Computed values

Task: estimate the r2SCAN+rVV10 result for C₈H₉I₃O₂Te in P1̄.
Answer: zz component of the Te electric-field-gradient tensor in its principal axis system -43.4 ×10²¹ V/m² and asymmetry parameter η of the Te EFG tensor 0.91

Q: What does DFT-r2SCAN give for Y2AgAu3Zn4 in P-4m2?
A: The zz component of the Y electric-field-gradient tensor in its principal axis system is 5.58 ×10²¹ V/m² and the asymmetry parameter η of the Y EFG tensor is 0.09.

Task: estimate the DFT-r2SCAN result for V₅TiC₄ in C2/m.
Answer: zz component of the Ti electric-field-gradient tensor in its principal axis system -1.34 ×10²¹ V/m², asymmetry parameter η of the Ti EFG tensor 0.69, unsigned quadrupole coupling constant (QCC) of Ti 7.99 MHz and highest ν_NQR(Ti) 1.63 MHz

Q: What does r2SCAN+rVV10 give for Cs₃HF₂ in P3̄m1?
A: The zz component of the H electric-field-gradient tensor in its principal axis system is 0.017 ×10²¹ V/m², the asymmetry parameter η of the H EFG tensor is 0.00, the unsigned quadrupole coupling constant (QCC) of H is 0.0012 MHz, the highest ν_NQR(H) is 0.0009 MHz, the zz component of the F electric-field-gradient tensor in its principal axis system is -0.014 ×10²¹ V/m² and the asymmetry parameter η of the F EFG tensor is 0.00.

Q: What does DFT-r2SCAN give for Hf6As2S in C2/m?
A: The zz component of the As electric-field-gradient tensor in its principal axis system is -5.11 ×10²¹ V/m², the asymmetry parameter η of the As EFG tensor is 0.23, the unsigned quadrupole coupling constant (QCC) of As is 38.4 MHz, the highest ν_NQR(As) is 19.4 MHz, the zz component of the S electric-field-gradient tensor in its principal axis system is 1.35 ×10²¹ V/m² and the asymmetry parameter η of the S EFG tensor is 0.80.

Q: What does DFT-r2SCAN give for AlTi₂HfN in P4/mmm?
A: The zz component of the Hf electric-field-gradient tensor in its principal axis system is -27.2 ×10²¹ V/m², the asymmetry parameter η of the Hf EFG tensor is 0.02, the unsigned quadrupole coupling constant (QCC) of Hf is 2216 MHz, the highest ν_NQR(Hf) is 475 MHz, the zz component of the Ti electric-field-gradient tensor in its principal axis system is -9.23 ×10²¹ V/m² and the asymmetry parameter η of the Ti EFG tensor is 0.32.

Task: estimate the r2SCAN+U result for spinel Cr₂CaO₄.
Answer: zz component of the Ca electric-field-gradient tensor in its principal axis system 0.00 ×10²¹ V/m², zz component of the Cr electric-field-gradient tensor in its principal axis system -2.76 ×10²¹ V/m², asymmetry parameter η of the Cr EFG tensor 0.00, unsigned quadrupole coupling constant (QCC) of Cr 10.0 MHz, highest ν_NQR(Cr) 5.01 MHz and zz component of the O electric-field-gradient tensor in its principal axis system -4.42 ×10²¹ V/m²

Q: What does DFT-r2SCAN give for SrMg4Pt2 in P42/mnm?
A: The zz component of the Sr electric-field-gradient tensor in its principal axis system is 2.78 ×10²¹ V/m², the asymmetry parameter η of the Sr EFG tensor is 0.06, the unsigned quadrupole coupling constant (QCC) of Sr is 20.5 MHz, the highest ν_NQR(Sr) is 3.42 MHz, the zz component of the Mg electric-field-gradient tensor in its principal axis system is 1.84 ×10²¹ V/m² and the asymmetry parameter η of the Mg EFG tensor is 0.46.

Q: What does DFT-r2SCAN give for In₃RhMgBa in Pmma?
A: The zz component of the Ba electric-field-gradient tensor in its principal axis system is -6.05 ×10²¹ V/m², the asymmetry parameter η of the Ba EFG tensor is 0.30, the unsigned quadrupole coupling constant (QCC) of Ba is 34.5 MHz, the highest ν_NQR(Ba) is 17.5 MHz, the zz component of the Mg electric-field-gradient tensor in its principal axis system is -3.34 ×10²¹ V/m² and the asymmetry parameter η of the Mg EFG tensor is 0.21.

Q: What does DFT-r2SCAN give for SnAlHf₄N₂ in P6̄m2?
A: The zz component of the Al electric-field-gradient tensor in its principal axis system is -4.50 ×10²¹ V/m², the asymmetry parameter η of the Al EFG tensor is 0.00, the unsigned quadrupole coupling constant (QCC) of Al is 15.9 MHz, the highest ν_NQR(Al) is 4.78 MHz, the zz component of the Sn electric-field-gradient tensor in its principal axis system is -24.0 ×10²¹ V/m² and the asymmetry parameter η of the Sn EFG tensor is 0.00.

Q: What does DFT-r2SCAN give for Ca4Al6CrO16 in I-4?
A: The zz component of the Ca electric-field-gradient tensor in its principal axis system is 3.63 ×10²¹ V/m², the asymmetry parameter η of the Ca EFG tensor is 0.47, the unsigned quadrupole coupling constant (QCC) of Ca is 3.58 MHz, the highest ν_NQR(Ca) is 0.750 MHz, the zz component of the Cr electric-field-gradient tensor in its principal axis system is -0.68 ×10²¹ V/m² and the asymmetry parameter η of the Cr EFG tensor is 0.00.

Task: estimate the DFT-r2SCAN result for Al₁₇Zn₁₂ in I4̄3m.
Answer: zz component of the Zn electric-field-gradient tensor in its principal axis system 0.83 ×10²¹ V/m², asymmetry parameter η of the Zn EFG tensor 0.38, unsigned quadrupole coupling constant (QCC) of Zn 2.46 MHz and highest ν_NQR(Zn) 0.719 MHz

Q: What does DFT-r2SCAN give for K2W2O7 in P21/c?
A: The zz component of the K electric-field-gradient tensor in its principal axis system is -1.76 ×10²¹ V/m², the asymmetry parameter η of the K EFG tensor is 0.62, the unsigned quadrupole coupling constant (QCC) of K is 2.57 MHz, the highest ν_NQR(K) is 1.36 MHz, the zz component of the W electric-field-gradient tensor in its principal axis system is -20.1 ×10²¹ V/m² and the asymmetry parameter η of the W EFG tensor is 0.63.

Q: What does r2SCAN+rVV10 give for ThHg₂Cs₂S₅ in P2/c?
A: The zz component of the Cs electric-field-gradient tensor in its principal axis system is 7.96 ×10²¹ V/m², the asymmetry parameter η of the Cs EFG tensor is 0.99, the unsigned quadrupole coupling constant (QCC) of Cs is 0.660 MHz, the highest ν_NQR(Cs) is 0.127 MHz, the zz component of the Th electric-field-gradient tensor in its principal axis system is -13.9 ×10²¹ V/m² and the asymmetry parameter η of the Th EFG tensor is 0.84.

Task: estimate the r2SCAN+rVV10 result for C₁₄H₁₈N₂OS in P1̄.
Answer: zz component of the O electric-field-gradient tensor in its principal axis system -15.1 ×10²¹ V/m², asymmetry parameter η of the O EFG tensor 0.09, unsigned quadrupole coupling constant (QCC) of O 9.32 MHz, highest ν_NQR(O) 2.79 MHz, zz component of the S electric-field-gradient tensor in its principal axis system 20.4 ×10²¹ V/m² and asymmetry parameter η of the S EFG tensor 0.76

Task: estimate the DFT-r2SCAN result for Ga₃PdSr in I4mm.
Answer: zz component of the Sr electric-field-gradient tensor in its principal axis system 3.58 ×10²¹ V/m², asymmetry parameter η of the Sr EFG tensor 0.00, unsigned quadrupole coupling constant (QCC) of Sr 26.4 MHz, highest ν_NQR(Sr) 4.40 MHz, zz component of the Pd electric-field-gradient tensor in its principal axis system -1.89 ×10²¹ V/m² and asymmetry parameter η of the Pd EFG tensor 0.00

Q: What does DFT-r2SCAN give for Sn₄AgPt₃La₂ in P4̄m2?
A: The zz component of the La electric-field-gradient tensor in its principal axis system is 4.54 ×10²¹ V/m², the asymmetry parameter η of the La EFG tensor is 0.40, the unsigned quadrupole coupling constant (QCC) of La is 22.6 MHz, the highest ν_NQR(La) is 4.77 MHz, the zz component of the Ag electric-field-gradient tensor in its principal axis system is -2.29 ×10²¹ V/m² and the asymmetry parameter η of the Ag EFG tensor is 0.00.

Q: What does r2SCAN+rVV10 give for C12H8CuI2N2O4 in P21/c?
A: The zz component of the N electric-field-gradient tensor in its principal axis system is -5.95 ×10²¹ V/m², the asymmetry parameter η of the N EFG tensor is 0.19, the unsigned quadrupole coupling constant (QCC) of N is 2.94 MHz, the highest ν_NQR(N) is 2.35 MHz, the zz component of the Cu electric-field-gradient tensor in its principal axis system is -4.58 ×10²¹ V/m² and the asymmetry parameter η of the Cu EFG tensor is 0.38.

Q: What does DFT-r2SCAN give for Zn₃IrTi in P2₁/m?
A: The zz component of the Ti electric-field-gradient tensor in its principal axis system is 6.71 ×10²¹ V/m², the asymmetry parameter η of the Ti EFG tensor is 0.05, the unsigned quadrupole coupling constant (QCC) of Ti is 40.0 MHz and the highest ν_NQR(Ti) is 8.58 MHz.

Q: What does DFT-r2SCAN give for Pt₅Ni in P6̄2m?
A: The zz component of the Ni electric-field-gradient tensor in its principal axis system is 2.95 ×10²¹ V/m², the asymmetry parameter η of the Ni EFG tensor is 0.00, the unsigned quadrupole coupling constant (QCC) of Ni is 11.6 MHz and the highest ν_NQR(Ni) is 5.78 MHz.

Q: What does DFT-r2SCAN give for FrPoF₆ in R3̄m?
A: The zz component of the Fr electric-field-gradient tensor in its principal axis system is 11.7 ×10²¹ V/m², the asymmetry parameter η of the Fr EFG tensor is 0.00, the zz component of the Po electric-field-gradient tensor in its principal axis system is -4.31 ×10²¹ V/m², the asymmetry parameter η of the Po EFG tensor is 0.00, the zz component of the F electric-field-gradient tensor in its principal axis system is 15.1 ×10²¹ V/m² and the asymmetry parameter η of the F EFG tensor is 0.06.

Task: estimate the DFT-r2SCAN result for RhZr in Cmcm.
Answer: zz component of the Zr electric-field-gradient tensor in its principal axis system 3.85 ×10²¹ V/m², asymmetry parameter η of the Zr EFG tensor 0.72, unsigned quadrupole coupling constant (QCC) of Zr 16.4 MHz, highest ν_NQR(Zr) 4.54 MHz, zz component of the Rh electric-field-gradient tensor in its principal axis system -2.67 ×10²¹ V/m² and asymmetry parameter η of the Rh EFG tensor 0.54

Task: estimate the r2SCAN+rVV10 result for AgBr₂ in C2/m.
Answer: zz component of the Ag electric-field-gradient tensor in its principal axis system -1.81 ×10²¹ V/m², asymmetry parameter η of the Ag EFG tensor 0.31, zz component of the Br electric-field-gradient tensor in its principal axis system -31.0 ×10²¹ V/m², asymmetry parameter η of the Br EFG tensor 0.03, unsigned quadrupole coupling constant (QCC) of Br 232 MHz and highest ν_NQR(Br) 116 MHz

Q: What does DFT-r2SCAN give for Ni₁₂MnHf₃ in P4/mmm?
A: The zz component of the Mn electric-field-gradient tensor in its principal axis system is -0.23 ×10²¹ V/m², the asymmetry parameter η of the Mn EFG tensor is 0.00, the unsigned quadrupole coupling constant (QCC) of Mn is 1.87 MHz and the highest ν_NQR(Mn) is 0.560 MHz.

Q: What does r2SCAN+rVV10 give for Sr₂Sb₂S₅ in Ima2?
A: The zz component of the Sr electric-field-gradient tensor in its principal axis system is -4.79 ×10²¹ V/m², the asymmetry parameter η of the Sr EFG tensor is 0.50, the unsigned quadrupole coupling constant (QCC) of Sr is 35.3 MHz and the highest ν_NQR(Sr) is 5.77 MHz.

Q: What does DFT-r2SCAN give for Ba3Sr2Pd2 in C2/m?
A: The zz component of the Sr electric-field-gradient tensor in its principal axis system is 3.99 ×10²¹ V/m², the asymmetry parameter η of the Sr EFG tensor is 0.10, the unsigned quadrupole coupling constant (QCC) of Sr is 29.4 MHz, the highest ν_NQR(Sr) is 4.89 MHz, the zz component of the Pd electric-field-gradient tensor in its principal axis system is -3.04 ×10²¹ V/m² and the asymmetry parameter η of the Pd EFG tensor is 0.75.

Task: estimate the DFT-r2SCAN result for AlAgY₂ in P4/mmm.
Answer: zz component of the Y electric-field-gradient tensor in its principal axis system 0.41 ×10²¹ V/m², asymmetry parameter η of the Y EFG tensor 0.32, zz component of the Ag electric-field-gradient tensor in its principal axis system 0.46 ×10²¹ V/m², asymmetry parameter η of the Ag EFG tensor 0.00, zz component of the Al electric-field-gradient tensor in its principal axis system 0.74 ×10²¹ V/m² and asymmetry parameter η of the Al EFG tensor 0.00

Task: estimate the DFT-r2SCAN result for Pt₂YLaSi₂ in P3̄m1.
Answer: zz component of the Si electric-field-gradient tensor in its principal axis system 1.45 ×10²¹ V/m² and asymmetry parameter η of the Si EFG tensor 0.00

Task: estimate the r2SCAN+U result for K2CoF6 in Fm-3m.
Answer: zz component of the K electric-field-gradient tensor in its principal axis system 0.134 ×10²¹ V/m², asymmetry parameter η of the K EFG tensor 0.00, unsigned quadrupole coupling constant (QCC) of K 0.196 MHz, highest ν_NQR(K) 0.098 MHz, zz component of the Co electric-field-gradient tensor in its principal axis system 14.8 ×10²¹ V/m² and asymmetry parameter η of the Co EFG tensor 0.00

Q: What does r2SCAN+rVV10 give for FrAmTe2 in R-3m?
A: The zz component of the Fr electric-field-gradient tensor in its principal axis system is -25.2 ×10²¹ V/m², the asymmetry parameter η of the Fr EFG tensor is 0.00, the zz component of the Te electric-field-gradient tensor in its principal axis system is 2.66 ×10²¹ V/m² and the asymmetry parameter η of the Te EFG tensor is 0.00.

Q: What does DFT-r2SCAN give for Ga₂Co₃Sc in P6/mmm?
A: The zz component of the Ga electric-field-gradient tensor in its principal axis system is -10.6 ×10²¹ V/m², the asymmetry parameter η of the Ga EFG tensor is 0.81, the unsigned quadrupole coupling constant (QCC) of Ga is 43.9 MHz and the highest ν_NQR(Ga) is 24.2 MHz.

Q: What does DFT-r2SCAN give for CoFe₃Sc₂ in R3̄m?
A: The zz component of the Co electric-field-gradient tensor in its principal axis system is -5.48 ×10²¹ V/m², the asymmetry parameter η of the Co EFG tensor is 0.00, the unsigned quadrupole coupling constant (QCC) of Co is 55.7 MHz and the highest ν_NQR(Co) is 11.9 MHz.